Computed values

| formula | symmetry | system | method | remark | result |
|---|---|---|---|---|---|
| monoclinic Li₆BeO₄ | C2/c, No. 15 | (312̄) facet | r2SCAN meta-GGA | - | ionisation energy 4.1 eV |
| BaPt3 | R-3m | (01-18) surface | r2SCAN meta-GGA | - | vacuum work function 3.0 eV |
| cubic PaGe₃ | Pm3̄m, No. 221 | - | r2SCAN, intrinsic part, bands filled at 300 K | - | σ_SH (r2SCAN) -489 ħ/e S/cm; σ_SH (r2SCAN, spin ∥ spin current) 0 ħ/e S/cm |
| cubic Ho₄Sb₃ | I4̄3d, No. 220 | (411) facet | r2SCAN+rVV10 | - | surface energy 1.2 J m⁻² |
| chalcopyrite CuBSe₂ | - | temperature: 300 | r2SCAN meta-GGA | - | lattice thermal conductivity along the most conductive direction at 300 K (BTE, r2SCAN) 7.99 W m⁻¹ K⁻¹; mean κ_lat at 300 K with no phonon–isotope scattering (r2SCAN phonon BTE) 7.56 W m⁻¹ K⁻¹; Γ_4ph/Γ_total of heat-carrying phonons at 300 K (r2SCAN, BTE) 6.3 %; cutoff MFP giving half of the total lattice thermal conductivity at 300 K by the BTE with the r2SCAN meta-GGA 103.7 nm; lattice thermal conductivity κ_a at 300 K from r2SCAN BTE calculations 6.95 W m⁻¹ K⁻¹; b-axis lattice thermal conductivity at 300 K from the Boltzmann transport equation with r2SCAN 6.95 W m⁻¹ K⁻¹ |
| tetragonal CdV₄O₉ | P4/n, No. 85 | temperature: 300 | Boltzmann equation in r2SCAN+U | without scattering by spins | orientation-averaged phonon thermal conductivity at T = 300 K from r²SCAN+U Boltzmann transport calculations 4.69 W m⁻¹ K⁻¹; r2SCAN+U phonon thermal conductivity at 300 K in the direction of poorest heat conduction 3.10 W m⁻¹ K⁻¹; ratio of the largest to the smallest principal lattice thermal conductivity at 300 K in r2SCAN with a Hubbard U correction 1.8 |
| cubic SrCu₃O₄ | Pm3̄n, No. 223 | - | r2SCAN meta-GGA | - | E_f -1.3 eV atom⁻¹ |
| monoclinic InSiSe₃ | C2/m, No. 12 | - | r2SCAN+rVV10 | - | mass density 5.02 g cm⁻³; signed distance to the hull of all other phases (positive above) -52 meV per atom; cohesive energy E_c 3.73 eV atom⁻¹ |